Computed values

Calculations on Mo6V(0001) surface [R-3m, #166] (6.3 Å thick layer) with SCAN+rVV10 yield a WF of 4.02 eV. Calculations on Rh6Mg2C(111) surface [Fm-3m, #225] (4.5 Å thick layer) with r²SCAN yield a WF of 4.72 eV. Calculations on the (110) surface of Au5CuBi4 [I4] (12.1 Å film) with r²SCAN yield a WF of 4.35 eV. Calculations on a thin film exposing the (110) face of In3Zr5 (film thickness ca. 8 Å, Miller indices {101} in the underlying tetragonal lattice, Sn substitution at the outermost In positions) with r²SCAN yield a WF of 4.03 eV. With HSE12s+SOC, we obtain for CrB-type YGe(110) surface (3.9 Å thick layer) a WF of 2.71 eV. With r2SCAN+rVV10, we obtain for the (101) surface of RuCu2Al3 [P4/mmm] (14.2 Å film) a WF of 4.56 eV. Calculations on trigonal Te(0001) surface (4.0 Å thick layer) with HSEsol (remark: doubtful) yield a WF of 4.29 eV. Experimentally, Te (P3121) has a work function of 4.7 eV (polycrystal, preferred literature value). Calculations on the (010) surface of NbFeGe [Pnma] (3.8 Å film) with HSE12s (remark: doubtful: the cells may be in different spin or electronic states, so their differences needn't come from the stated change) yield a WF of 4.57 eV. With HSE06, we obtain for the (100) surface of Cu8Sn [I4/mmm] (7.8 Å film) a WF of 4.42 eV. Calculations on Pd3La3Ge(010) surface [Imm2, #44] (6.5 Å thick layer) with HSE06 yield a WF of 3.10 eV. Calculations on a sheet of NiTeS [P3m1] (1 layer) with rVV10 (remark: doubtful) yield a WF of 4.53 eV. Calculations on the (311) surface of NbIr3 [Pm-3m] (4.7 Å film) with r²SCAN yield a WF of 4.85 eV. With HSE06, we obtain for ZrHf2C2N(10-10) surface [P-3m1, #164] (11.3 Å thick layer) a WF of 4.54 eV. With HSE06, we obtain for a (001) film of Y5Ir2 (about 7 Å thick, with Cu for the outermost Ir) a WF of 3.15 eV. Calculations on the (110) surface of HfMnIr2 [Fm-3m] (6.7 Å film) with HSE06 yield a WF of 4.56 eV. Calculations on ScTeSe(010) surface [Cmcm, #63] (21.7 Å thick layer) with PBEsol yield a WF of 6.07 eV. Calculations on Sn2CuPdLa(010) surface [P21/m, #11] (11.1 Å thick layer) with PBEsol yield a WF of 4.07 eV. With PBEsol, we obtain for the (11-20) surface of IrRhZn4Si2 [P-6m2] (4.0 Å film) a WF of 4.78 eV. Calculations on Ga2Rh2Ge(10-10) surface [P-3m1, #164] (14.3 Å thick layer) with LDA yield a WF of 4.79 eV. Calculations on a two-dimensional (2D) nanosheet of NbBSe [R-3m, #166] (2 monolayers) with r2SCAN+D3(BJ) (remark: doubtful) yield a WF of 5.08 eV. With r²SCAN, we obtain for WTiN2(11-20) surface [P3m1, #156] (4.6 Å thick layer) a WF of 3.52 eV. Calculations on In5Sr(11-20) surface [P6/mmm, #191] (10.3 Å thick layer) with r2SCAN+SOC yield a WF of 3.60 eV. Calculations on Bi2SnAu2(010) surface [P21/m, #11] (8.6 Å thick layer) with PBEsol yield a WF of 4.14 eV. With PBEsol, we obtain for Hf4CN3(10-10) surface [P-3m1, #164] (10.9 Å thick layer) a WF of 3.48 eV.